First-principles data

compound; space group; case; functional; result
Sc2Mn4SiGeC2; Amm2; +2.25% shear strain between [100] and [001]; r2SCAN+rVV10; theoretical electronic band gap 0.00 eV
Ni4V2Ge5; Ibam; -1% uniaxial strain along [100]; r2SCAN; "electronic density of states near the Fermi level (within about 0.4 eV) 0.638 states/eV per atom; strain energy 0.940 meV atom⁻¹; tension-positive uniaxial stress -2.136 GPa"
TiHfSn2S8; P2/m; -; r2SCAN+D3(BJ); atomic volume 22.0 A^3/atom
ZnInPO; Pmc21; -2.25% uniaxial strain along [100]; PBEsol; "electronic density of states near the Fermi level (within about 0.2 eV) 0.096 states/eV per atom; strain energy 2.651 meV atom⁻¹; tension-positive uniaxial stress -2.049 GPa"
Fe7Ni2; P-31m; -; LDA; magnetic moment 2.08 μ_B/atom
Ga5Al3P6As2; Cm; -; B1WC; theoretical electronic band gap 2.23 eV
TaW7; C2/m; +0.8% uniaxial strain along [100]; PBEsol; atomic volume 15.9 A^3/atom
LuFe2CoC; P4/mmm; -; SevenNet-l3i5 (machine-learned potential); frequency of the lowest Γ-point optical mode (negative values denote imaginary frequencies) -143.1 cm⁻¹
cubic perovskite NaNbO3; -; -; PBEsol+SOC; electron effective mass m* 0.39 m₀
TiMoReSe6; Cm; -2.4% biaxial strain in the (010) plane; optB88-vdW; electronic density of states near the Fermi level (within about 0.2 eV) 0.236 states/eV per atom
Sr2ZrPdO6; P4/mmm; P4/mmm order with 67% unlike pairs; PET-OMat-S (machine-learned potential); energy relative to the ordered Fm-3m structure 33.95 meV atom⁻¹
Ba4In; I4/m; -; PET-OMAD-S (machine-learned potential); frequency of the lowest Γ-point optical mode (negative values denote imaginary frequencies) 49.10 cm⁻¹